First-principles data

Pd3TaTeSe7 (space group Pm), -2.4% uniaxial strain along [001]
functional: r²SCAN+D3(BJ)
remark: doubtful
longest Pd–X distance (X = first-shell neighbor): 3.193 angstrom